Formula, Space group, Case, Method, Remark, Activation energy for migration in the (001) plane neglecting zero-point energy [eV], Em in the (001) plane (incl. r2SCAN ZPE) [eV]
Ti-Al compound TiAl3, "I4/mmm, no. 139", "Ar hopping between interstitial positions, resting state: Ar_Al + kicked-out Al", r2SCAN+rVV10 on rescaled r2SCAN geometries, "not checked against measurements; the lowest interstitial has a host atom off its site, which may take a high barrier to reach; in the undisturbed crystal it would dissolve less, bind to vacancies much more strongly and perhaps move faster; reaching this path from the most stable site may cost more", 1.39, 1.39